With DFT-r2SCAN, we obtain for an In atom (neighbours O at 2.08, 2.13, 2.13, 2.17, 2.34 and 2.50 Å; nearest metal Ga at 2.88 Å; 5.6 Å from the defect) at an O vacancy (charge +1; the missing O was bonded to 1 In, 1 Ga and 1 Zn; nearest metals In at 2.1 Å, Zn at 2.2 Å, Ga at 2.5 Å, Zn at 3.4 Å and Zn at 3.5 Å) in amorphous indium gallium zinc oxide with an atomic ratio of In:Ga:Zn = 2:1:2 (remark: not checked against measurements; a learned potential made the glass; it may ionize in a larger cell; this method's Ga and In couplings were 30 to 70% too small in two measured radicals; the isotropic part lacks core polarization; this form is never the stable one in HSE06) an isotropic hyperfine constant A_iso of ¹¹⁵In of 106 MHz, a ¹¹⁵In HFCC (smallest-magnitude principal component) of 104 MHz, an intermediate-magnitude principal value of the ¹¹⁵In hyperfine tensor of 104 MHz and a principal ¹¹⁵In hyperfine coupling constant of greatest magnitude of 111 MHz.
Calculations on an In atom (neighbours O at 2.10, 2.12, 2.19, 2.22 and 2.26 Å; H at 2.01 Å; nearest metal Zn at 3.03 Å; 2.01 Å from the defect) at interstitial H (charge 0; as H on metal; nearest metals In at 2.0 Å, In at 2.2 Å, Ga at 2.3 Å, In at 2.5 Å and In at 3.3 Å) in amorphous indium gallium zinc oxide with an atomic ratio of In:Ga:Zn = 4:2:3 with DFT-r2SCAN (remark: a learned potential made the glass; this method's Ga and In couplings were 30 to 70% too small in two measured radicals; the isotropic part lacks core polarization; this form is never the stable one in HSE06) yield an isotropic hyperfine constant A_iso of ¹¹⁵In of -49.1 MHz, a ¹¹⁵In HFCC (smallest-magnitude principal component) of 5.0 MHz, an intermediate-magnitude principal value of the ¹¹⁵In hyperfine tensor of -75.5 MHz and a principal ¹¹⁵In hyperfine coupling constant of greatest magnitude of -76.9 MHz.
With HSE06 on r²SCAN geometries, we obtain for an In atom (neighbours O at 2.15, 2.26, 2.30 and 2.31 Å; nearest metal Zn at 3.13 Å; 3.27 Å from the defect) with the most spin in its sphere at an O vacancy holding one H (charge 0; as H on metal; the missing O was bonded to 2 In and 1 Ga; nearest metals Ga at 1.7 Å, In at 2.3 Å, In at 3.3 Å, Ga at 3.5 Å and Zn at 3.7 Å) in a-InGaZnO4 model prepared by cooling at 270 K/ps (remark: not checked against measurements; a learned potential made the glass; this method's Ga and In couplings were 30 to 70% too small in two measured radicals; the isotropic part lacks core polarization; this form is never the stable one in HSE06) an isotropic hyperfine constant A_iso of ¹¹⁵In of 7475 MHz, a ¹¹⁵In HFCC (smallest-magnitude principal component) of 7385 MHz, an intermediate-magnitude principal value of the ¹¹⁵In hyperfine tensor of 7395 MHz and a principal ¹¹⁵In hyperfine coupling constant of greatest magnitude of 7647 MHz.
With DFT-r2SCAN, we obtain for an In atom (neighbours O at 2.13, 2.14, 2.19, 2.19, 2.27 and 2.37 Å; nearest metal Zn at 2.87 Å; 4.28 Å from the defect) at an O vacancy (charge +1; the missing O was bonded to 1 In and 2 Zn; nearest metals Zn at 1.8 Å, In at 2.0 Å, Zn at 2.3 Å, Zn at 3.4 Å and Zn at 3.5 Å) in amorphous In-Zn-O with In:Zn = 1:1 (remark: not checked against measurements; a learned potential made the glass; this method's Ga and In couplings were 30 to 70% too small in two measured radicals; the isotropic part lacks core polarization; this form is never the stable one in HSE06) an isotropic hyperfine constant A_iso of ¹¹⁵In of -20.0 MHz, a ¹¹⁵In HFCC (smallest-magnitude principal component) of -19.6 MHz, an intermediate-magnitude principal value of the ¹¹⁵In hyperfine tensor of -20.2 MHz and a principal ¹¹⁵In hyperfine coupling constant of greatest magnitude of -20.4 MHz.
Calculations on an In atom (neighbours O at 2.05, 2.10, 2.16 and 2.27 Å; nearest metal In at 3.13 Å; 2.23 Å from the defect) with the most spin in its sphere at an O vacancy (charge +1; the missing O was bonded to 4 In; nearest metals In at 1.9 Å, In at 2.2 Å, In at 2.3 Å, In at 2.6 Å and In at 3.6 Å) in In2O3 in the amorphous phase with LAK on r²SCAN geometries (remark: not checked against measurements; a learned potential made the glass; it may ionize in a larger cell; the isotropic part lacks core polarization; this form is never the stable one in HSE06) yield an isotropic hyperfine constant A_iso of ¹¹⁵In of 2178 MHz, a ¹¹⁵In HFCC (smallest-magnitude principal component) of 2098 MHz, an intermediate-magnitude principal value of the ¹¹⁵In hyperfine tensor of 2099 MHz and a principal ¹¹⁵In hyperfine coupling constant of greatest magnitude of 2337 MHz.
With LAK on r²SCAN geometries, we obtain for the metal with the most spin at an O vacancy (charge +1) in amorphous indium gallium zinc oxide with an atomic ratio of In:Ga:Zn = 1:1:2 (remark: not checked against measurements; a learned potential made the glass; the isotropic part lacks core polarization; such forms are almost never the stable ones; some sites may ionize in a larger cell) an isotropic ¹¹⁵In hyperfine coupling (mean over 15 sites where that is In) of 3137 MHz, an isotropic hyperfine coupling constant (hfcc) of indium-115, minimum for the 15 sites in which that atom is indium of 1192 MHz, an isotropic part of the ¹¹⁵In hyperfine tensor (highest across 15 sites where the atom concerned is In) of 5407 MHz, a scatter (1σ) of the isotropic ¹¹⁵In hyperfine coupling (over 15 sites where that is In) of 1293 MHz, an isotropic ¹¹⁵In hyperfine coupling (mean over the 9 sites where it's bonded to 4 O) of 3265 MHz and an isotropic ¹¹⁵In hyperfine coupling (mean over the 3 sites where it's bonded to 5 O) of 1698 MHz.
With LAK on r²SCAN geometries, we obtain for an In atom (neighbours O at 2.01, 2.11, 2.22, 2.34 and 2.37 Å; nearest metal Ga at 2.94 Å; 2.32 Å from the defect) at an O vacancy (charge +1; the missing O was bonded to 3 In and 1 Ga; nearest metals Ga at 1.9 Å, In at 2.3 Å, In at 2.6 Å, In at 2.6 Å and Ga at 3.2 Å) in amorphous In-Ga-Zn oxide (In:Ga:Zn = 1:4:1) (remark: not checked against measurements; a learned potential made the glass; the isotropic part lacks core polarization; this form is never the stable one in HSE06) an isotropic hyperfine constant A_iso of ¹¹⁵In of 635 MHz, a ¹¹⁵In HFCC (smallest-magnitude principal component) of 614 MHz, an intermediate-magnitude principal value of the ¹¹⁵In hyperfine tensor of 617 MHz and a principal ¹¹⁵In hyperfine coupling constant of greatest magnitude of 676 MHz.
With DFT-r2SCAN, we obtain for an In atom (neighbours O at 2.07, 2.07, 2.13, 2.22, 2.40 and 2.47 Å; nearest metal Ga at 3.11 Å; 4.64 Å from the defect) at an O vacancy (charge +1; the missing O was bonded to 1 In and 2 Ga; nearest metals Ga at 1.6 Å, Ga at 2.8 Å, In at 2.8 Å, In at 2.9 Å and Zn at 3.2 Å) in amorphous indium gallium zinc oxide with an atomic ratio of In:Ga:Zn = 1:2:1 (remark: not checked against measurements; a learned potential made the glass; this method's Ga and In couplings were 30 to 70% too small in two measured radicals; the isotropic part lacks core polarization; this form is never the stable one in HSE06) an isotropic hyperfine constant A_iso of ¹¹⁵In of 148 MHz, a ¹¹⁵In HFCC (smallest-magnitude principal component) of 147 MHz, an intermediate-magnitude principal value of the ¹¹⁵In hyperfine tensor of 148 MHz and a principal ¹¹⁵In hyperfine coupling constant of greatest magnitude of 150 MHz.